Calculated properties

[r2SCAN+rVV10] V3Cr (space group R-3m, No. 166), partner: Zn(0001): work of adhesion to Zn(0001) (r2SCAN+rVV10) = 3.41 J/m2, wetting ratio with the zinc (0001) surface calculated using r2SCAN with the rVV10 van der Waals correction = 2.87
[r2SCAN+rVV10] NbO-type WN, partner: Zn(0001), face: (1 1 1): work of adhesion to Zn(0001) (r2SCAN+rVV10) = 1.59 J/m2, wetting ratio with the zinc (0001) surface calculated using r2SCAN with the rVV10 van der Waals correction = 1.34, excess energy per unit area of the interface with zinc (0001) at the r²SCAN+rVV10 level = 2.14 J/m2
[r2SCAN+rVV10] Ti2GaN (space group P63/mmc, No. 194): work of adhesion to Zn(0001) (r2SCAN+rVV10) = 2.05 J/m2, excess energy per unit area of the interface with zinc (0001) at the r²SCAN+rVV10 level = 1.04 J/m2, wetting ratio with the zinc (0001) surface calculated using r2SCAN with the rVV10 van der Waals correction = 1.72
[r2SCAN+rVV10] Nb6AuIn (space group P4/mmm, No. 123), partner: Zn(0001), face: (1 1 0): work of adhesion to Zn(0001) (r2SCAN+rVV10) = 3.25 J/m2, wetting ratio with the zinc (0001) surface calculated using r2SCAN with the rVV10 van der Waals correction = 2.73
[r2SCAN+rVV10] ZrWSi (space group P-62m, No. 189), partner: Zn(0001): work of adhesion to Zn(0001) (r2SCAN+rVV10) = 3.33 J/m2, wetting ratio with the zinc (0001) surface calculated using r2SCAN with the rVV10 van der Waals correction = 2.79
[r2SCAN+rVV10] Zr6Re6AlSi5 (space group P-62m), partner: Zn(0001): work of adhesion to Zn(0001) (r2SCAN+rVV10) = 3.63 J/m2, wetting ratio with the zinc (0001) surface calculated using r2SCAN with the rVV10 van der Waals correction = 3.05
[r2SCAN+rVV10] Hf2GaN (space group P63/mmc, No. 194), partner: Zn(0001), face: (0 0 1): work of adhesion to Zn(0001) (r2SCAN+rVV10) = 3.49 J/m2
[r2SCAN+rVV10] Zr2AlB2 (space group P-6m2, No. 187), partner: Zn(0001): work of adhesion to Zn(0001) (r2SCAN+rVV10) = 3.38 J/m2
[r2SCAN+rVV10] NbW9 (space group P4/mmm, No. 123), partner: Zn(0001): work of adhesion to Zn(0001) (r2SCAN+rVV10) = 3.35 J/m2, wetting ratio with the zinc (0001) surface calculated using r2SCAN with the rVV10 van der Waals correction = 2.81, excess energy per unit area of the interface with zinc (0001) at the r²SCAN+rVV10 level = 1.04 J/m2
[r2SCAN+rVV10] ZrTa3Re4 (space group P4/mmm): work of adhesion to Zn(0001) (r2SCAN+rVV10) = 3.88 J/m2